Relaxed structures from a DFT study of these cases:
- an O vacancy with added 2 H near the interface of Al2O3 on cation-terminated In0.5Ga0.5As(001)
- an O vacancy near the interface of Al2O3 on cation-terminated In0.5Ga0.5As(001)

They can include metastable forms and reference structures, such as a clean host or a free molecule. Learned potentials proposed many of the starting structures, and made any amorphous part.

A periodic cell (Al58As48Ga28H4In28O97, charge +1, net moment 1 μB), relaxed in r2SCAN:
263
Lattice="11.849 0 0 0 11.7451 0 0.4268 0.5867 31.418" pbc="T T T"
In 6.533 5.631 0.034
In 0.48 0.099 0.109
Ga 9.076 3.116 0.09
O 7.9 10.617 0.143
Ga 2.676 3.293 0.24
In 11.437 6.603 0.306
In 6.139 0.063 0.466
Ga 2.921 9.163 0.888
Ga 8.982 9.279 0.862
As 4.404 4.716 1.511
As 7.668 1.795 1.671
As 10.271 4.68 1.651
As 1.72 1.657 1.839
As 1.574 7.446 1.842
As 7.56 7.455 1.754
As 10.571 10.757 1.907
As 4.455 10.609 2.022
In 0.073 3.201 3.122
In 5.949 3.252 3.085
Ga 9.05 0.347 3.24
Ga 8.914 6.045 3.241
Ga 3.136 6.053 3.194
In 6.032 8.94 3.299
In 0.112 9.089 3.334
Ga 3.044 0.325 3.407
As 1.732 4.596 4.635
As 7.685 10.5 4.634
As 4.508 1.766 4.723
As 10.357 1.807 4.72
As 7.564 4.596 4.695
As 10.339 7.525 4.675
As 4.378 7.551 4.736
As 1.731 10.513 4.798
In 6.085 0.207 6.133
In 0.144 6.084 6.117
Ga 9.009 9.02 6.134
In 0.088 0.274 6.169
Ga 3.085 3.176 6.16
Ga 8.97 3.191 6.183
In 6.026 6.099 6.175
Ga 3.073 9.039 6.229
As 1.731 1.705 7.634
As 7.657 1.676 7.637
As 4.444 4.62 7.638
As 10.384 4.633 7.617
As 1.708 7.545 7.642
As 7.648 7.568 7.627
As 4.477 10.507 7.633
As 10.371 10.482 7.605
Ga 3.1 0.223 9.085
Ga 9.021 0.187 9.077
In 6.056 3.15 9.091
In 11.965 3.154 9.103
Ga 3.089 6.081 9.082
Ga 9.031 6.09 9.079
In 6.051 9.026 9.105
In 11.955 9.02 9.095
As 1.733 10.481 10.541
As 10.405 1.618 10.553
As 4.476 1.677 10.562
As 1.723 4.64 10.554
As 7.684 4.603 10.554
As 4.478 7.507 10.554
As 10.381 7.534 10.579
As 7.654 10.49 10.563
In 6.103 0.245 12.043
Ga 9.037 3.083 11.989
Ga 3.106 3.173 11.972
In 6.117 6.083 12.041
Ga 3.093 8.98 11.96
Ga 8.986 8.988 12.008
In 12.004 6.09 12.063
In 12.003 11.917 12.06
As 1.786 1.705 13.448
As 10.435 4.503 13.443
As 4.487 10.423 13.39
As 4.501 4.592 13.468
As 1.755 7.589 13.531
As 10.351 10.421 13.474
As 7.71 1.673 13.558
As 7.676 7.554 13.559
Ga 3.134 11.886 14.784
Ga 9.054 5.929 14.868
Ga 3.182 6.1 14.903
In 6.019 3.098 14.993
In 12.014 3.078 14.984
In 11.871 8.951 14.992
In 6.031 9.067 14.996
Ga 9.05 11.858 15
As 1.573 10.689 16.244
As 1.911 4.553 16.324
As 4.577 1.383 16.377
As 7.651 4.585 16.408
As 10.486 7.213 16.427
As 10.481 1.532 16.454
As 4.458 7.578 16.509
As 7.593 10.545 16.541
Ga 8.742 8.534 17.446
Ga 2.759 9.042 17.526
Ga 3.129 2.849 17.634
Ga 9.092 3.071 17.729
In 6.648 6.663 17.714
In 0.553 6.013 17.954
In 0.483 0.514 18.123
O 1.434 7.888 18.224
In 5.995 0.681 18.578
O 1.607 2.252 18.636
H 8.147 10.795 18.607
O 8.042 1.859 18.705
H 9.962 3.954 18.689
O 4.402 3.356 18.897
H 8.68 8.277 18.998
O 2.537 10.043 19.145
O 3.979 0.84 19.608
O 3.482 5.94 19.586
O 8.35 10.762 19.567
O 0.709 4.845 19.749
Al 4.827 4.879 19.693
O 6.183 6.089 19.728
Al 1.077 8.744 19.715
O 11.291 9.506 19.85
O 5.492 10.457 19.856
O 11.535 11.968 20.044
Al 1.182 3.17 20.073
Al 3.753 10.902 20.13
Al 10.117 10.866 20.23
Al 8.23 1.782 20.449
Al 4.341 2.327 20.585
O 11.86 7.296 20.566
O 6.473 1.489 20.666
Al 6.991 10.159 20.714
O 11.504 2.706 20.844
Al 3.145 6.848 20.975
O 2.314 8.362 20.984
O 2.696 3.191 21.113
O 5.349 3.859 21.071
O 9.448 0.71 21.237
Al 0.418 5.765 21.214
O 8.593 3.355 21.328
Al 6.229 6.899 21.335
O 7.128 8.466 21.347
Al 10.896 8.553 21.419
O 9.493 9.803 21.56
Al 11.401 1.048 21.724
O 3.084 10.742 21.837
Al 10.326 3.481 21.938
Al 6.901 3.89 21.936
O 2.066 5.793 22.019
O 4.577 6.993 21.991
O 7.199 11.24 22.1
O 4.368 1.293 22.154
O 10.941 5.114 22.216
Al 6.08 0.908 22.439
O 1.266 1.117 22.374
O 6.977 5.627 22.358
O 9.836 7.532 22.489
O 0.314 9.188 22.533
Al 2.139 9.318 22.492
Al 2.804 4.214 22.565
Al 8.443 8.652 22.654
Al 2.894 0.522 22.788
Al 9.015 11.406 22.854
O 6.688 2.582 23.077
O 10.9 11.539 23.051
O 10.938 2.4 23.224
O 4.158 4.777 23.539
Al 10.237 6.176 23.54
O 1.454 3.84 23.669
Al 3.809 6.627 23.745
O 2.888 8.167 23.659
O 8.8 1.112 23.919
Al 1.031 2.116 23.854
O 8.694 9.959 23.879
Al 11.818 10.313 23.887
O 7.58 7.752 23.951
Al 7.214 6.065 24.089
O 1.776 10.377 24.144
O 8.925 5.238 24.238
O 6.122 0.501 24.323
O 2.771 1.406 24.345
Al 7.301 1.788 24.51
O 11.73 6.467 24.473
O 5.272 6.792 24.728
Al 1.11 5.207 24.808
Al 10.252 1.681 24.895
O 6.739 4.736 25.149
Al 2.407 9.026 25.139
O 12.041 1.452 25.228
Al 4.96 4.72 25.202
O 2.663 5.907 25.212
Al 8.181 8.954 25.233
O 11.044 9.601 25.296
O 6.35 9.576 25.423
O 9.488 7.586 25.601
Al 8.509 4.153 25.691
O 10.221 3.379 25.78
Al 11.404 7.836 25.785
Al 6.051 11.27 25.813
Al 3.682 1.502 25.878
O 4.575 3.085 25.919
Al 5.404 8.174 25.904
O 7.818 2.52 25.974
O 3.741 8.747 26.24
O 9.725 0.509 26.268
O 1.005 4.344 26.348
O 1.265 8.322 26.255
O 4.542 11.824 26.495
Al 0.721 1.062 26.843
O 8.595 9.708 26.799
Al 10.274 10.535 26.753
O 4.518 5.391 26.9
Al 2.621 5.104 27.045
O 2.375 1.512 27.109
Al 11.382 3.674 27.119
Al 9.38 6.65 27.094
O 11.145 6.567 27.085
O 6.578 7.47 27.076
O 12.082 11.197 27.104
O 8.668 5.062 27.231
O 6.924 12.065 27.179
Al 8.432 1.293 27.352
Al 2.616 8.097 27.633
Al 4.852 3.682 27.712
O 11.523 2.067 27.872
O 1.925 6.452 27.995
Al 5.59 6.348 28.143
Al 7.632 8.826 28.112
O 3.106 3.812 28.209
O 10.843 9.429 28.226
O 4.911 2.095 28.409
O 4.172 7.56 28.445
Al 5.43 12.115 28.355
O 8.68 2.68 28.483
O 6.233 4.635 28.477
Al 12.118 6.195 28.482
O 8.868 7.451 28.513
O 6.066 9.702 28.479
Al 12.234 10.393 28.639
Al 7.967 4.235 28.721
O 11.729 4.489 28.715
O 1.985 9.528 28.707
Al 3.081 1.955 28.753
O 9.251 12.06 28.81
O 3.726 11.908 29.138
Al 10.623 1.336 29.257
Al 10.011 8.467 29.495
Al 5.199 8.565 29.47
O 8.461 9.505 29.568
O 6.214 7.126 29.749
O 11.453 7.183 29.706
Al 3.045 10.485 29.787
Al 8.095 11.171 29.804
O 11.773 11.73 29.755
O 6.537 12.041 29.826
O 1.703 2.11 29.899
Al 0.627 3.517 30.039
O 8.314 4.744 30.431
O 10.877 2.644 30.558
O 4.189 9.387 30.611
H 4.118 3.217 30.667
O 1.499 4.626 31.07
O 10.481 8.813 31.206
O 2.159 10.78 31.271

A periodic cell (Al58As48Ga28H4In28O97), relaxed in r2SCAN:
263
Lattice="11.849 0 0 0 11.7451 0 0.4268 0.5867 31.418" pbc="T T T"
In 6.526 5.649 0.038
In 0.508 0.095 0.122
Ga 9.078 3.118 0.084
O 7.871 10.595 0.17
Ga 2.697 3.295 0.257
In 11.422 6.621 0.307
In 6.124 0.07 0.475
Ga 2.938 9.156 0.889
Ga 8.975 9.279 0.888
As 4.407 4.734 1.526
As 7.666 1.803 1.669
As 10.27 4.687 1.652
As 1.57 7.454 1.845
As 7.554 7.459 1.774
As 1.727 1.665 1.855
As 10.573 10.767 1.909
As 4.45 10.615 2.036
In 0.077 3.218 3.128
In 5.956 3.268 3.094
Ga 9.052 0.362 3.244
Ga 3.133 6.069 3.208
Ga 8.917 6.053 3.253
In 6.035 8.958 3.317
In 0.117 9.104 3.343
Ga 3.043 0.334 3.426
As 1.728 4.617 4.647
As 7.684 10.527 4.644
As 4.509 1.785 4.732
As 10.354 1.829 4.724
As 7.564 4.614 4.708
As 10.34 7.544 4.682
As 4.374 7.572 4.747
As 1.726 10.531 4.815
In 0.144 6.111 6.137
Ga 9.012 9.048 6.144
In 6.086 0.234 6.153
In 0.085 0.302 6.183
Ga 3.087 3.2 6.173
Ga 8.973 3.214 6.199
In 6.027 6.125 6.191
Ga 3.075 9.063 6.247
As 1.727 1.736 7.643
As 4.44 4.649 7.649
As 10.38 4.663 7.631
As 7.646 7.605 7.633
As 4.475 10.536 7.648
As 10.365 10.515 7.615
As 7.654 1.709 7.653
As 1.706 7.577 7.658
Ga 9.018 0.223 9.098
Ga 3.094 0.257 9.104
In 6.056 3.191 9.113
In 11.969 3.191 9.123
Ga 3.089 6.114 9.103
Ga 9.03 6.134 9.095
In 6.057 9.064 9.127
In 11.957 9.064 9.111
As 4.467 1.718 10.57
As 10.4 1.662 10.563
As 1.719 4.683 10.571
As 7.67 4.667 10.565
As 4.481 7.544 10.564
As 10.387 7.578 10.587
As 1.724 10.526 10.563
As 7.652 10.533 10.584
Ga 9.035 3.15 11.989
Ga 3.108 3.218 11.994
Ga 3.091 9.013 11.975
Ga 8.995 9.03 12.029
In 6.091 0.292 12.064
In 6.108 6.135 12.09
In 12.011 6.147 12.093
In 11.99 11.967 12.092
As 4.473 10.464 13.395
As 1.767 1.772 13.464
As 7.679 1.774 13.535
As 4.484 4.637 13.5
As 10.418 4.575 13.451
As 10.346 10.466 13.5
As 1.787 7.616 13.557
As 7.692 7.605 13.581
Ga 3.124 11.946 14.783
Ga 9.042 5.961 14.933
In 6.042 3.203 15.047
In 12.044 3.216 15.003
Ga 3.2 6.13 14.997
In 11.892 8.974 15.001
In 6.03 9.12 15.002
Ga 9.007 11.962 14.955
As 1.596 10.704 16.246
As 4.559 1.454 16.354
As 10.426 1.667 16.368
As 10.51 7.258 16.433
As 1.856 4.659 16.461
As 7.593 4.728 16.512
As 4.616 7.537 16.545
As 7.545 10.693 16.48
Ga 8.829 8.76 17.395
Ga 2.905 9.022 17.388
Ga 3.095 2.869 17.653
Ga 9.039 3.149 17.737
In 0.336 0.572 17.983
In 6.932 6.945 17.953
In 0.473 6.115 18.182
O 1.565 7.912 18.167
H 9.925 9.578 18.337
In 6.015 0.712 18.52
O 8.002 1.903 18.699
O 1.612 2.141 18.653
H 9.959 3.961 18.717
H 8.05 10.866 18.657
O 4.411 3.334 18.9
O 2.763 10.001 19.073
O 4.03 0.83 19.586
O 3.493 5.896 19.583
Al 1.425 8.892 19.599
O 8.285 10.823 19.607
Al 4.862 4.865 19.666
O 0.762 4.676 19.782
O 6.197 6.087 19.771
O 11.222 11.872 19.815
O 5.534 10.438 19.879
Al 10.169 10.415 19.862
O 11.699 9.444 20.004
Al 1.205 3.019 20.116
Al 3.845 10.909 20.135
Al 8.208 1.781 20.446
O 11.735 7.009 20.435
Al 4.402 2.294 20.586
O 6.449 1.494 20.679
Al 7.004 10.146 20.747
O 11.497 2.555 20.851
Al 3.134 6.756 20.989
O 2.314 8.277 20.99
O 2.722 3.09 21.149
O 5.355 3.854 21.075
Al 0.406 5.586 21.227
O 8.568 3.382 21.303
O 7.128 8.432 21.34
O 9.574 9.499 21.277
O 9.389 0.863 21.394
Al 6.217 6.877 21.377
Al 11.05 8.367 21.376
Al 11.298 0.844 21.547
O 3.056 10.688 21.791
Al 10.295 3.323 21.946
Al 6.907 3.879 21.94
O 2.06 5.711 22.034
O 4.559 6.94 22.01
O 7.219 11.233 22.128
O 4.368 1.214 22.151
O 1.194 1.009 22.305
O 10.952 4.947 22.252
O 6.97 5.605 22.391
Al 6.086 0.891 22.451
O 9.917 7.407 22.498
Al 2.143 9.253 22.493
Al 2.821 4.134 22.585
Al 8.548 8.55 22.55
O 0.343 8.981 22.621
Al 2.85 0.474 22.75
Al 9.004 11.472 22.849
O 10.885 11.402 22.923
O 6.71 2.563 23.089
O 10.914 2.383 23.319
Al 10.268 6.047 23.531
O 4.167 4.731 23.555
O 1.459 3.759 23.674
O 2.915 8.135 23.669
O 8.785 9.9 23.731
Al 0.916 2.045 23.777
Al 3.817 6.586 23.753
Al 11.794 10.223 23.84
O 7.626 7.728 23.905
O 8.806 1.056 24.035
Al 7.228 6.051 24.108
O 1.764 10.341 24.111
O 6.121 0.496 24.338
O 2.735 1.35 24.305
O 8.924 5.201 24.277
Al 7.298 1.78 24.539
O 11.734 6.379 24.492
O 5.288 6.783 24.721
Al 1.123 5.13 24.804
Al 10.246 1.691 24.971
Al 2.407 9.01 25.127
Al 8.232 8.954 25.143
O 12.031 1.39 25.229
Al 4.963 4.68 25.208
O 6.737 4.726 25.178
O 2.666 5.86 25.211
O 11.048 9.582 25.298
O 6.377 9.57 25.379
O 9.499 7.578 25.601
Al 8.501 4.143 25.73
Al 3.662 1.468 25.833
Al 11.406 7.791 25.758
Al 6.06 11.254 25.817
O 4.568 3.05 25.921
O 10.216 3.371 25.853
Al 5.418 8.176 25.876
O 7.812 2.512 26.004
O 1.268 8.294 26.241
O 3.747 8.738 26.232
O 9.745 0.511 26.35
O 1.016 4.309 26.366
O 4.544 11.81 26.487
O 8.6 9.712 26.737
Al 10.293 10.518 26.745
Al 0.729 1.038 26.837
O 4.516 5.366 26.899
Al 2.621 5.082 27.046
O 2.381 1.494 27.095
O 11.142 6.553 27.094
Al 9.378 6.651 27.092
O 6.564 7.472 27.072
O 12.109 11.17 27.111
Al 11.402 3.661 27.155
O 6.928 12.049 27.195
O 8.646 5.075 27.255
Al 8.426 1.295 27.397
Al 2.619 8.079 27.62
Al 4.849 3.66 27.719
O 11.553 2.049 27.897
O 1.926 6.435 27.994
Al 5.581 6.343 28.135
Al 7.626 8.848 28.061
O 3.105 3.792 28.217
O 10.829 9.44 28.236
O 4.914 2.077 28.427
O 4.166 7.548 28.446
O 6.043 9.709 28.44
Al 5.424 12.09 28.353
O 8.634 2.695 28.507
O 6.212 4.634 28.497
Al 12.118 6.196 28.489
O 8.857 7.47 28.497
Al 0.392 10.372 28.644
Al 3.082 1.932 28.74
Al 7.947 4.252 28.738
O 11.742 4.487 28.741
O 1.985 9.499 28.714
O 9.245 12.094 28.882
O 3.715 11.885 29.126
Al 10.664 1.31 29.283
Al 9.987 8.477 29.489
Al 5.203 8.565 29.45
O 8.438 9.521 29.535
O 6.213 7.128 29.746
O 11.449 7.194 29.706
Al 3.045 10.464 29.785
Al 8.087 11.177 29.831
O 11.799 11.706 29.771
O 6.516 12.019 29.843
O 1.721 2.098 29.911
Al 0.649 3.509 30.054
O 8.312 4.763 30.445
O 10.894 2.638 30.57
O 4.204 9.381 30.61
H 4.145 3.22 30.692
O 1.518 4.617 31.086
O 10.449 8.815 31.204
O 2.171 10.769 31.275

A periodic cell (Al58As48Ga28H4In28O97, charge +2), relaxed in r2SCAN:
263
Lattice="11.849 0 0 0 11.7451 0 0.4268 0.5867 31.418" pbc="T T T"
In 6.543 5.63 0.032
In 0.507 0.073 0.129
Ga 9.083 3.104 0.083
O 7.92 10.608 0.125
Ga 2.687 3.297 0.249
In 11.432 6.615 0.312
In 6.154 0.058 0.439
Ga 2.951 9.162 0.897
Ga 8.998 9.28 0.866
As 4.392 4.75 1.512
As 7.651 1.812 1.662
As 10.255 4.699 1.652
As 7.548 7.483 1.754
As 1.706 1.684 1.85
As 1.56 7.478 1.856
As 10.563 10.783 1.915
As 4.454 10.651 2.018
In 0.065 3.243 3.128
In 5.938 3.289 3.083
Ga 9.037 0.392 3.24
Ga 3.121 6.095 3.203
Ga 8.901 6.088 3.247
In 6.029 8.989 3.301
Ga 3.039 0.371 3.414
In 0.107 9.13 3.352
As 7.654 10.575 4.646
As 4.479 1.836 4.739
As 10.325 1.876 4.724
As 1.7 4.662 4.651
As 7.531 4.662 4.7
As 4.35 7.624 4.737
As 10.303 7.597 4.692
As 1.706 10.585 4.81
In 0.112 6.164 6.131
Ga 8.977 9.116 6.15
In 6.057 0.29 6.151
In 11.91 0.359 6.173
Ga 3.055 3.259 6.176
Ga 8.942 3.277 6.187
In 5.997 6.182 6.177
Ga 3.049 9.121 6.236
As 10.331 4.74 7.638
As 7.591 7.681 7.64
As 10.32 10.608 7.627
As 1.679 1.81 7.653
As 7.612 1.79 7.652
As 4.396 4.733 7.656
As 1.662 7.652 7.653
As 4.426 10.611 7.654
Ga 3.044 0.337 9.101
Ga 8.977 0.335 9.105
In 6.022 3.283 9.1
In 11.918 3.271 9.12
Ga 3.036 6.202 9.098
Ga 8.981 6.227 9.089
In 5.997 9.142 9.128
In 11.913 9.148 9.092
As 4.421 1.819 10.558
As 10.33 1.8 10.61
As 1.652 4.785 10.576
As 7.612 4.78 10.581
As 4.388 7.655 10.591
As 10.332 7.686 10.59
As 1.642 10.629 10.573
As 7.603 10.628 10.576
In 6.048 0.398 12.031
Ga 3.045 3.309 11.96
Ga 8.987 3.328 12.036
Ga 2.983 9.125 11.992
Ga 8.954 9.159 12.018
In 11.907 0.324 12.1
In 6.028 6.245 12.075
In 11.94 6.254 12.084
As 1.697 1.889 13.44
As 4.387 10.603 13.369
As 7.634 1.889 13.529
As 4.393 4.752 13.488
As 10.345 4.787 13.562
As 7.619 7.741 13.568
As 1.626 7.763 13.617
As 10.251 10.591 13.554
Ga 3.056 0.342 14.759
Ga 3.025 6.201 14.928
In 6.004 9.307 14.915
Ga 8.968 0.405 14.999
In 5.922 3.251 14.975
In 12.018 3.35 14.982
Ga 8.972 6.252 15.024
In 11.716 9.101 15.127
As 1.548 10.81 16.23
As 4.474 1.562 16.347
As 10.525 1.745 16.4
As 7.636 4.677 16.426
As 4.47 7.748 16.381
As 1.748 4.819 16.495
As 7.344 10.93 16.488
As 10.2 7.6 16.787
Ga 2.776 9.132 17.414
Ga 3.044 3.014 17.602
In 6.272 6.452 17.691
Ga 8.732 9.42 17.734
Ga 9.149 3.182 17.769
In 0.44 0.598 18.085
In 0.306 6.226 18.244
O 1.496 7.966 18.176
H 9.287 11.72 18.315
In 5.986 0.685 18.464
O 9.744 10.886 18.539
O 1.632 2.262 18.623
O 8.217 1.81 18.654
H 9.923 4.136 18.741
O 4.374 3.314 18.897
H 7.82 9.174 19.134
O 2.655 10.053 19.101
O 4.054 0.769 19.568
O 3.503 5.881 19.58
Al 1.345 8.913 19.633
O 6.173 5.965 19.745
O 0.756 4.758 19.787
Al 4.797 4.771 19.763
O 5.458 10.271 19.88
O 11.583 9.457 19.975
Al 1.21 3.104 20.091
O 11.821 11.953 20.101
Al 10.437 10.817 20.205
Al 3.814 10.866 20.155
Al 8.296 1.707 20.396
O 11.707 7.047 20.425
O 6.549 1.379 20.578
Al 4.333 2.237 20.574
Al 6.899 9.858 20.706
O 11.527 2.644 20.861
Al 3.118 6.746 20.982
O 2.301 8.267 20.97
O 9.469 0.526 21.062
O 2.729 3.111 21.134
O 5.374 3.726 21.085
O 8.635 3.242 21.331
Al 0.392 5.635 21.252
Al 10.969 8.398 21.343
O 9.462 9.622 21.262
Al 6.198 6.722 21.378
O 7.101 8.248 21.393
Al 11.535 0.996 21.733
O 3.079 10.643 21.824
Al 6.935 3.755 21.937
O 7.241 11.072 21.947
Al 10.349 3.382 21.977
O 2.049 5.709 22.038
O 4.55 6.857 21.999
O 4.413 1.139 22.108
O 10.955 5 22.297
Al 6.133 0.759 22.354
O 1.347 1.065 22.42
O 6.976 5.479 22.38
O 9.892 7.423 22.459
Al 2.14 9.215 22.496
Al 2.81 4.132 22.592
Al 8.49 8.492 22.577
O 0.327 8.959 22.576
Al 9.062 11.275 22.7
O 10.958 11.349 22.838
Al 2.943 12.15 22.821
O 6.739 2.411 23.022
O 10.961 2.257 23.216
O 4.169 4.681 23.556
Al 10.245 6.113 23.591
O 1.471 3.751 23.698
O 2.925 8.096 23.654
O 8.78 9.827 23.734
O 8.879 0.932 23.832
Al 3.811 6.536 23.772
Al 11.817 10.181 23.834
Al 1.115 2.023 23.91
O 7.632 7.64 23.922
Al 7.223 5.965 24.105
O 1.78 10.298 24.102
O 8.932 5.143 24.24
O 6.198 12.073 24.247
O 2.84 1.32 24.365
Al 7.383 1.609 24.434
O 11.76 6.394 24.488
O 5.306 6.71 24.709
Al 1.127 5.133 24.822
Al 10.267 1.604 24.9
Al 2.435 8.966 25.128
O 12.062 1.34 25.224
Al 4.979 4.633 25.217
O 6.752 4.64 25.168
O 2.676 5.851 25.203
Al 8.239 8.881 25.155
O 11.061 9.542 25.28
O 6.399 9.487 25.366
O 9.537 7.5 25.548
Al 8.531 4.062 25.688
O 10.266 3.313 25.773
Al 11.442 7.771 25.78
Al 6.088 11.173 25.789
Al 3.721 1.435 25.911
O 7.904 2.394 25.862
O 4.595 3.017 25.938
Al 5.435 8.105 25.876
O 1.292 8.275 26.248
O 3.772 8.681 26.223
O 9.746 12.181 26.256
O 1.037 4.273 26.36
O 4.58 11.742 26.468
O 8.622 9.637 26.731
Al 10.304 10.469 26.738
Al 0.74 0.991 26.853
O 4.52 5.333 26.899
O 2.393 1.448 27.112
Al 11.407 3.615 27.128
Al 2.636 5.043 27.067
O 11.165 6.523 27.091
Al 9.4 6.595 27.072
O 6.583 7.411 27.065
O 12.106 11.127 27.111
O 6.953 11.994 27.147
O 8.681 5.008 27.21
Al 8.45 1.232 27.336
Al 2.635 8.043 27.632
Al 4.865 3.625 27.732
O 11.539 2.004 27.872
O 1.933 6.4 27.995
Al 5.591 6.31 28.146
Al 7.634 8.787 28.064
O 3.122 3.751 28.227
O 10.847 9.38 28.216
Al 5.45 12.031 28.335
O 4.925 2.022 28.393
O 8.594 2.643 28.423
O 6.052 9.67 28.42
O 6.226 4.603 28.49
Al 12.126 6.151 28.499
O 8.874 7.416 28.475
O 4.179 7.514 28.453
Al 0.397 10.325 28.648
Al 7.96 4.209 28.713
O 11.741 4.44 28.714
O 1.998 9.464 28.715
Al 3.097 1.891 28.762
O 9.278 12.042 28.81
O 3.736 11.845 29.117
Al 10.681 1.261 29.276
Al 10 8.429 29.481
Al 5.213 8.541 29.454
O 8.452 9.477 29.521
O 6.239 7.111 29.734
O 11.444 7.147 29.711
Al 3.053 10.435 29.788
Al 8.119 11.143 29.793
O 11.806 11.662 29.768
O 6.55 11.985 29.807
O 1.713 2.061 29.904
Al 0.642 3.476 30.045
O 8.327 4.727 30.415
O 10.883 2.605 30.549
O 4.215 9.358 30.615
H 4.133 3.201 30.69
O 1.508 4.604 31.055
O 10.472 8.81 31.187
O 2.18 10.759 31.272
